Calculated properties

At the r²SCAN+rVV10 level, Na$_2$ZrAs$_2$ (space group I4$_1$/acd) (ISPIN = 1) shows a cell volume per atom of 27.0 Å³ per atom. At the r²SCAN level, AgBiP$_2$Se$_6$ (space group R-3) shows a ΔE$_f$ of -0.25 eV/atom. According to r²SCAN+U, Na$_2$CrReO$_6$ (space group P2$_1$/c) has a ΔE$_f$ of -2.10 eV/atom. According to r²SCAN, KCo$_2$O$_4$ (space group C2/m) has a calculated E$_g$ of 0.00 eV. According to r²SCAN, La9Co2N9 (space group I4/mmm) has a cell volume per atom of 18.1 Å³ per atom. According to r²SCAN, La$_2$Co$_5$ (space group R-3m) has a ρ of 7.19 g/cc, an energy of cohesion of 4.52 eV/atom and a N(E$_F$) of 0.67 per eV per atom. At the HSE06 level, ZrSiO4 (space group I41/amd) shows a ΔE$_f$ of -3.29 eV/atom. In the lab, ZrSiO4 (I41/amd) shows a formation enthalpy of -2023.8 kJ/mol (zircon, 298 K). At the PBE+U level, YCrO$_3$ (space group Pnma) shows a ρ of 5.59 g/cc. Measurements on YCrO3 (Pnma) find a density of 5780 kg/m³, or 5.78 g/cm³. According to r²SCAN, Cs$_3$SnF$_5$ (space group Pm) has a cell volume per atom of 25.0 Å³ per atom. According to r²SCAN, La$_2$CdAl$_3$ (space group Pmma) has a calculated E$_g$ of 0.00 eV. According to PBEsol+DMFT at 600 K with J = 0.2 eV and a fixed double counting, paramagnetic, Co$_3$Ni$_2$Rh (space group P-62m) (j: 0.2, double counting: fixed, kelvin: 600) has an E$_g$ (DMFT, paramagnetic) of 0.0 eV, a mass enhancement m*/m from DFT+DMFT of 1.6, a DMFT electronic specific heat coefficient per formula unit of 80.1 mJ/(mol K²), a largest long-lived local moment along one axis in paramagnetic DMFT of 0.4 μ_B and a max. local √⟨m_z²⟩ (DMFT) of 1.39 μ_B. According to r²SCAN+rVV10, Sr$_3$Ga$_2$P$_4$ (space group C2/c) (gap: HSE06, wavelength: 589, thickness: 500) has a calculated Kane parameter E$_p$ for the transition across the lowest direct bandgap of 0.27 eV.